First-principles data

[hybrid DFT (HSE06)] BaBeGeO4 (Cm): computed direct gap Eg,dir = 5.908 eV